Calculated properties

According to r2SCAN meta-GGA, a tantalum atom occupying a tin lattice site in fluorite-type PtSn₂ [No. 225] (1 in 16) has a DOS near EF (about ±0.4 eV) of 0.352 states/eV per atom.